First-principles data

Q: What does HISS give for a gallium vacancy near the interface of Al₂SiO₅ with the (0001) surface of GaN (1.5 Å into the GaN from interface 2, the N face, (000-1), of GaN against Al2SiO5, at a site bonded to 4 N, Fermi level at the VBM of GaN, against α-Ga) (remark: one site in one model; the defect moves or rebonds away from this site; includes a wider rearrangement of the stack; not converged with the cell's size; a hybrid's energy for a metal is a doubtful reference; not checked against measurements)?
A: The formation energy, charge state +4 is 0.10 eV and the formation energy, charge state +3 is 1.07 eV.

Task: estimate the HSE06 hybrid DFT result for H interstitial in amorphous Sn-Zn-O (Sn:Zn = 1:1) (mean over sites, Fermi level at the conduction band minimum, against ½H2) (remark: a learned potential made the glass; not checked against measurements).
Answer: formation energy of the defect in the +1 charge state -0.91 eV and defect formation energy for q = -1, with only the hydride counted at q = -1 1.24 eV

Q: What does HSE06 (relaxed in HSE06) give for interstitial chlorine in amorphous indium gallium zinc oxide (In:Ga:Zn = 2:1:1) (at a site where it rests at charge -1 as a chloride ion, with Cl bonded to Zn at 2.42 Å, In at 2.55 Å, Zn at 2.69 Å, Fermi level at the conduction band minimum, against ½Cl2) (remark: a learned potential made the glass; not checked against measurements; one site in one model)?
A: The formation energy of the defect in the -1 charge state is -0.97 eV.

Q: What does HISS give for interstitial oxygen in amorphous indium gallium zinc oxide (In:Ga:Zn = 2:1:2) (at a site where it rests at charge 0 as a peroxide ion, with O bonded to Zn at 1.95 Å, In at 2.14 Å, and O bonded to In at 2.17 Å, In at 2.34 Å, Fermi level at the conduction band minimum, against ½O2) (remark: a learned potential made the glass; not checked against measurements, and a related check on crystals missed; one site in one model)?
A: The formation energy of the defect in the -2 charge state is -1.25 eV.

Q: What does optB88-vdW//rev-vdW-DF2 give for CH₃CHOH on Ir(111) with 2.5 Me-amd nm⁻² preadsorbed (1.61 nm² cell, Me-amd: N,N'-dimethylacetamidinate) (remark: the same calculation in rev-vdW-DF2 missed its lab check on clean surfaces)?
A: The ΔE_form with CH₄, H₂O and H₂ gases as the energy reference is 1.23 eV.

Q: What does HISS give for O interstitial in amorphous In-Zn-O (In:Zn = 1:3) (at a site where it rests at charge 0 as a peroxide ion, with O bonded to Zn at 1.98 Å, Zn at 2.04 Å, Zn at 2.42 Å, and O bonded to Zn at 1.98 Å, Zn at 2.04 Å, Fermi level at the conduction band minimum, against ½O2) (remark: a learned potential made the glass; not checked against measurements, and a related check on crystals missed; one site in one model; includes a lasting rearrangement of the glass)?
A: The formation energy of the defect in the -2 charge state is -1.23 eV.

Task: estimate the optB88-vdW//rev-vdW-DF2 result for H(ads) on Mo₃Si(110) (Si termination, Mo precoverage 17.7 nm⁻²) (1.35 nm² cell) (remark: the same calculation in rev-vdW-DF2 missed its lab check on clean surfaces).
Answer: E_form (ref. H₂(g)) -1.01 eV and adsorption energy relative to that on the clean surface (positive = destabilized) -0.99 eV

Task: estimate the rev-vdW-DF2 result for Ta(CH₃)₂(NH)/ε-TaN(10-11) (N-terminated surface) (remark: this method missed its lab check).
Answer: formation energy w.r.t. Ta(s) + CH₄(g) + NH₃(g) + H₂(g) -1.68 eV

Task: estimate the HISS result for substitutional F on the O site in amorphous Ga-Zn-O (Ga:Zn = 1:2) (at an O site originally bonded to Ga at 1.86 Å, Ga at 1.88 Å, Zn at 1.96 Å, Fermi level at the conduction band minimum, against ½F2 and ½O2) (remark: a learned potential made the glass; not checked against measurements; one site in one model).
Answer: formation energy of the defect in the +1 charge state 0.27 eV and formation energy of the defect in the -1 charge state 0.61 eV

Q: What does RPBE//rev-vdW-DF2 give for CCHCHC(O)CCHCHC adsorbed on Pt(111) (remark: the same calculation in rev-vdW-DF2 missed its lab check)?
A: The ΔE_form with CH₄, H₂O and H₂ gases as the energy reference is 12.71 eV.

Q: What does HSE06 hybrid DFT give for interstitial H near the interface of Al2O3 on cation-terminated In0.5Ga0.5As(001) (4.4 Å into the amorphous Al2O3 from interface 1, the upper cation-terminated (001) face of In0.5Ga0.5As against Al2O3, bonded to 1 O at charge +1, bonded to 1 Al at charge -1, Fermi level at the VBM of In0.5Ga0.5As, against H2 molecules) (remark: one site in one model; not converged with the cell's size; its depth differs with its charge; not checked against measurements)?
A: The formation energy, charge state +1 is -1.44 eV.

Q: What does HSE06 hybrid DFT give for H_i close to the Ge(001)–Al₂O₃ boundary (7.0 Å into the Ge from interface 2, the lower (001) face of Ge against Al2O3, bonded to 2 Ge at charge +1, bonded to 1 Ge at charge -1, Fermi level at the VBM of Ge, against H2 molecules) (remark: one site in one model; not checked against measurements)?
A: The formation energy, charge state +1 is 1.29 eV, the formation energy, charge state 0 is 1.85 eV and the formation energy, charge state -1 is 1.93 eV.

Task: estimate the HISS result for O interstitial in amorphous In-Zn-O (In:Zn = 5:1) (at a site where it rests at charge 0 as a peroxide ion, with O bonded to In at 2.13 Å, In at 2.21 Å, and O bonded to In at 2.14 Å, In at 2.33 Å, In at 2.63 Å, Fermi level at the conduction band minimum, against ½O2) (remark: a learned potential made the glass; not checked against measurements, and a related check on crystals missed; one site in one model; includes a lasting rearrangement of the glass).
Answer: formation energy of the defect in the -2 charge state -0.78 eV

Task: estimate the DD-PBE0 result for interstitial oxygen in amorphous indium gallium zinc oxide (In:Ga:Zn = 3:2:1) (at a site where it rests at charge 0 as a peroxide ion, with O bonded to In at 2.11 Å, In at 2.34 Å, In at 2.56 Å, and O bonded to In at 2.17 Å, In at 2.26 Å, In at 2.31 Å, Fermi level at the conduction band minimum, against ½O2) (remark: a learned potential made the glass; not checked against measurements, and a related check on crystals missed; a single hole may be bound too weakly; one site in one model; includes a lasting rearrangement of the glass).
Answer: formation energy of the defect in the -1 charge state 0.04 eV

Task: estimate the r2SCAN meta-GGA result for interstitial O near the interface of amorphous Al2O3 on amorphous InGaZnO4 (4.4 Å into the amorphous InGaZnO4 from interface 1, bonded to 2 O at charge +2, bonded to 2 Ga + 1 Zn at charge -2, Fermi level at the VBM of amorphous InGaZnO4, against O2 molecules) (remark: one site in one model; the defect moves or rebonds away from this site; not checked against measurements).
Answer: formation energy, charge state 0 0.53 eV

Q: What does r²SCAN+rVV10//rev-vdW-DF2 give for SiClI₂ on Si-terminated Mo₅Si₃(110) (remark: the same calculation in rev-vdW-DF2 missed its lab check)?
A: The ΔE_f [HCl(g)/SiH₄(g)/HI(g)/H₂(g) reference] is -3.72 eV.

Q: What does rev-vdW-DF2 give for additional C adatom on Mo(321) already carrying 9.0 C atoms/nm² (1.11 nm² cell) (remark: this method missed its lab check on clean surfaces; the surface itself rearranges; the search may have missed a lower arrangement of the layer; may include a further rebuilding of the surface)?
A: The reaction energy of formation from gaseous CH₄ and gaseous H₂ is 0.71 eV and the adsorption energy relative to that on the clean surface (positive = destabilized) is -0.28 eV.

Task: estimate the optB88-vdW//rev-vdW-DF2 result for NH on Al-terminated D0₂₃-ZrAl₃(110) (remark: the same calculation in rev-vdW-DF2 missed its lab check).
Answer: reaction energy of formation from gaseous NH₃ and gaseous H₂ -1.19 eV

Task: estimate the rev-vdW-DF2 result for CH3CH(CH3)NCCH3 adsorbed on Al-terminated Ni2Al3(10-11) (remark: this method missed its lab check).
Answer: ΔE_form with CH₄, NH₃ and H₂ gases as the energy reference 2.74 eV

Task: estimate the RPBE//rev-vdW-DF2 result for Hf(cyclo[CCHCHCHCH])Cp adsorbed on Hf/N-terminated HfN(100) (remark: the same calculation in rev-vdW-DF2 missed its lab check).
Answer: formation energy with Hf(s), CH₄(g) and H₂(g) as reference states 11.73 eV

Q: What does r²SCAN+rVV10//rev-vdW-DF2 give for atomic Al adsorbed on Al/Rh-terminated RhAl(110) precovered with 4.0 Cl per nm² (1.01 nm² cell) (remark: the same calculation in rev-vdW-DF2 missed its lab check on clean surfaces; the layer rearranges into a higher form than its reference, and a lower one may exist; an adsorbed state may be short-lived)?
A: The formation energy with solid elemental Al as reference is 0.04 eV and the adsorption energy relative to that on the clean surface (positive = destabilized) is 0.59 eV.

Task: estimate the optB88-vdW//rev-vdW-DF2 result for NH₂NH adsorbed on the Rh(211) surface with 1.7 preadsorbed acetylacetonate ligands per nm² (1.78 nm² cell, acac: acetylacetonate) (remark: the same calculation in rev-vdW-DF2 missed its lab check on clean surfaces).
Answer: reaction energy of formation from gaseous NH₃ and gaseous H₂ 0.48 eV

Q: What does r2SCAN meta-GGA give for O-vacancy defect near the interface of an amorphous La₂O₃ film on amorphous HfO₂ (0.5 Å into the amorphous La2O3 from interface 1, at a site bonded to 1 Hf + 3 La, Fermi level at the VBM of amorphous La2O3, against O2 molecules) (remark: one site in one model; not checked against measurements)?
A: The formation energy, charge state +1 is 3.64 eV, the formation energy, charge state 0 is 6.70 eV, the formation energy, charge state -1 is 10.21 eV and the formation energy, charge state -2 is 14.06 eV.

Q: What does HSE06 (relaxed in HSE06) give for interstitial O in amorphous Ga-Zn oxide (Ga:Zn = 1:1) (at a site where it rests at charge 0 as a peroxide ion, with O bonded to Ga at 1.93 Å, Zn at 2.02 Å, and O bonded to Zn at 1.96 Å, Zn at 1.96 Å, Fermi level at the conduction band minimum, against ½O2) (remark: a learned potential made the glass; not checked against measurements, and a related check on crystals missed; one site in one model; may include the glass's own relaxation)?
A: The formation energy of the defect in the 0 charge state is 1.39 eV, the formation energy of the defect in the -1 charge state is 0.13 eV and the formation energy of the defect in the -2 charge state is -1.48 eV.